Calculated properties

Rh in place of one Pd atom 1.9 Å below the Pd(100) surface was studied in r2SCAN+rVV10 on rescaled rev-vdW-DF2 geometries (remark: the same calculation in rev-vdW-DF2 missed its lab check on pure metals), where its substitutional energy of Rh at the Pd site (μ_Rh and μ_Pd from the pure solids) equals 0.29 eV and its energy of the impurity at this site relative to the same kind of site 3.9 Å deep (negative means more stable here) equals 0.02 eV.
Within PBEsol on r2SCAN geometries, platinum in place of an molybdenum atom in amorphous Mo₂C (mean of the per-site values) (remark: not checked against measurements; a learned potential made the glass) is found to have a formation energy of the substitutional atom, bulk Pt and Mo references of 0.26 eV.
Within rev-vdW-DF2, Si/Ti-terminated TiSi(210) with one Si atom 3.4 Å below the surface replaced by In (lattice parameters b < c < a) (remark: this method missed its lab check on pure metals) is found to have a substitution energy E_sub with InH₃ gas minus 3/2 H₂ as the In reservoir and solid Si as the Si reservoir of 0.30 eV and an energy of the impurity at this site relative to the same kind of site 5.0 Å deep (negative means more stable here) of 0.14 eV.
Within RPBE on r2SCAN geometries, bismuth in place of an tantalum atom in amorphous Ta₅₀Si₂₀N₃₀ (mean of the per-site values) (remark: not checked against measurements; a learned potential made the glass) is found to have a formation energy of the substitutional atom, bulk Bi and Ta references of 3.52 eV.
Within PBEsol on r2SCAN geometries, Pd on Ta's site in amorphous Ta40W35Si25 (mean over sites) (remark: not checked against measurements; a learned potential made the glass; only 2 sites gave a value) is found to have a formation energy of the substitutional atom, bulk Pd and Ta references of 0.12 eV.
Within RPBE on rescaled rev-vdW-DF2 geometries, Ti in place of one Ta atom 3.3 Å below the N-terminated ε-TaN(10-11) surface (remark: the same calculation in rev-vdW-DF2 missed its lab check on pure metals) is found to have a substitutional energy of Ti at the Ta site (μ_Ti and μ_Ta from the pure solids) of -0.70 eV.
the Pt(111) slab with a single Ir-for-Pt substitution at 4.6 Å depth was studied in BEEF-vdW on rescaled rev-vdW-DF2 geometries (remark: the same calculation in rev-vdW-DF2 missed its lab check on pure metals), where its substitutional energy of Ir at the Pt site (μ_Ir and μ_Pt from the pure solids) equals 0.24 eV.
palladium incorporated at one Si lattice site 2.5 Å beneath the Si-terminated (112) surface of WSi₂ (tetragonal) was studied in RPBE on rescaled rev-vdW-DF2 geometries (remark: the same calculation in rev-vdW-DF2 missed its lab check on pure metals), where its substitutional energy of Pd at the Si site (μ_Pd and μ_Si from the pure solids) equals 1.59 eV and its energy of the impurity at this site relative to the same kind of site 4.4 Å deep (negative means more stable here) equals -0.38 eV.
Within RPBE on rescaled rev-vdW-DF2 geometries, Co/Si-terminated CoSi(100) with one Co atom 0.1 Å below the surface replaced by H (H at the side of the vacancy, vacancy formation included) (remark: the same calculation in rev-vdW-DF2 missed its lab check on pure metals; the clean slab may be magnetic) is found to have an E_subst(H_Co) relative to ½ H₂(g) and ferromagnetic Co(s) of 0.63 eV.
zirconium substituted for one silicon atom 1.4 Å beneath the silicon-terminated (011) surface of RhSi with the MnP-type structure (lattice parameters b < a < c) was studied in BEEF-vdW on rescaled rev-vdW-DF2 geometries (remark: the same calculation in rev-vdW-DF2 missed its lab check on pure metals; a whole plane shifted sideways, so it may depend on the slab's size), where its substitutional energy of Zr at the Si site (μ_Zr and μ_Si from the pure solids) equals 1.23 eV.
Within RPBE on r2SCAN geometries, Ta on W's site in amorphous W36Si14N50 (mean over sites) (remark: not checked against measurements; a learned potential made the glass) is found to have a formation energy of the substitutional atom, bulk Ta and W references of -1.18 eV.
Ag_Ti defect at a depth of 4.6 Å in Si/Ti-terminated C54-TiSi₂(131) (lattice constants ordered a < b < c) was studied in BEEF-vdW on rescaled rev-vdW-DF2 geometries (remark: the same calculation in rev-vdW-DF2 missed its lab check on pure metals), where its substitutional energy of Ag at the Ti site (μ_Ag and μ_Ti from the pure solids) equals 3.21 eV.
palladium in place of an tantalum atom in amorphous Ta₅₀N₃₂O₁₈ (mean of the per-site values) was studied in DFT (r2SCAN) (remark: not checked against measurements; a learned potential made the glass), where its formation energy of the substitutional atom, bulk Pd and Ta references equals 0.95 eV.
indium in place of an tungsten atom in amorphous W₂C (mean of the per-site values) was studied in DFT (r2SCAN) (remark: not checked against measurements; a learned potential made the glass), where its formation energy of the substitutional atom, bulk In and W references equals 1.76 eV.
Within r2SCAN+rVV10 on rescaled rev-vdW-DF2 geometries, Zr substituting for one Pt atom at a depth of 1.0 Å in Si-terminated PtSi(011) (lattice parameters b < a < c) (remark: the same calculation in rev-vdW-DF2 missed its lab check on pure metals) is found to have a substitutional energy of Zr at the Pt site (μ_Zr and μ_Pt from the pure solids) of 0.39 eV and an energy of the impurity at this site relative to the same kind of site 4.0 Å deep (negative means more stable here) of -0.29 eV.
Mo(111) with one top-layer Mo atom replaced by Mn was studied in r2SCAN+rVV10 on rescaled rev-vdW-DF2 geometries (remark: the same calculation in rev-vdW-DF2 missed its lab check on pure metals), where its formation energy of substitutional Mn with respect to an isolated Mn atom and elemental solid Mo equals -3.78 eV and its energy of the impurity at this site relative to the same kind of site 5.2 Å deep (negative means more stable here) equals -0.99 eV.
lithium in place of an tungsten atom in amorphous W₅₀Si₂₀N₃₀ (mean of the per-site values) was studied in PBEsol on r2SCAN geometries (remark: not checked against measurements; a learned potential made the glass), where its formation energy of the substitutional atom, bulk Li and W references equals 0.08 eV.
P on Ti's site in amorphous Ti35Al15N50 (mean over sites) was studied in PBEsol on r2SCAN geometries (remark: not checked against measurements; a learned potential made the glass), where its formation energy of the substitutional atom, bulk P and Ti references equals 3.60 eV.
tin in place of an nickel atom in amorphous Ni₆₀Nb₄₀ (mean of the per-site values) was studied in RPBE on r2SCAN geometries (remark: not checked against measurements; a learned potential made the glass; only 2 sites gave a value), where its formation energy of the substitutional atom, bulk Sn and Ni references equals 0.81 eV.
Within PBEsol on r2SCAN geometries, lanthanum in place of an zirconium atom in amorphous ZrB₂ (mean of the per-site values) (remark: not checked against measurements; a learned potential made the glass) is found to have a formation energy of the substitutional atom, bulk La and Zr references of 1.93 eV.
Within DFT (r2SCAN), beryllium in place of an niobium atom in amorphous Ni₆₀Nb₄₀ (mean of the per-site values) (remark: not checked against measurements; a learned potential made the glass; only 2 sites gave a value) is found to have a formation energy of the substitutional atom, bulk Be and Nb references of 0.70 eV.
Al-terminated NiAl(100) with one Al atom in the surface plane replaced by In was studied in RPBE on rescaled rev-vdW-DF2 geometries (remark: the same calculation in rev-vdW-DF2 missed its lab check on pure metals; the clean slab may be magnetic; run without spin, though it may be magnetic), where its substitution energy E_sub with InH₃ gas minus 3/2 H₂ as the In reservoir and solid Al as the Al reservoir equals -1.67 eV.
Mg in place of one Si atom in the top plane of the Mo/Si-terminated tetragonal MoSi2(110) surface was studied in RPBE on rescaled rev-vdW-DF2 geometries (remark: the same calculation in rev-vdW-DF2 missed its lab check on pure metals), where its substitutional energy of Mg at the Si site (μ_Mg and μ_Si from the pure solids) equals 0.23 eV and its energy of the impurity at this site relative to the same kind of site 4.5 Å deep (negative means more stable here) equals -1.28 eV.
Within RPBE on rescaled rev-vdW-DF2 geometries, Si-terminated TaSi₂(101̄2) with one Si atom in the surface plane replaced by Rh (Rh moves off-site on relaxation) (remark: the same calculation in rev-vdW-DF2 missed its lab check on pure metals) is found to have a substitutional energy of Rh at the Si site (μ_Rh and μ_Si from the pure solids) of 0.90 eV and an energy of the impurity at this site relative to the same kind of site 4.2 Å deep (negative means more stable here) of -0.17 eV.